First-principles data

Within HSE06 on r2SCAN geometries, an O atom (bonded to 1 In, 1 Ga and 1 Zn at 1.81 to 2.13 Å) in amorphous InGaZnO4 of low density (5.53 g/cm³) (defect-free, quenched sample 4) (remark: such values missed their lab check; a learned potential made the glass; the sign means little, as η is near 1) is found to have a nuclear quadrupole coupling constant C_Q of ¹⁷O of 2.74 MHz.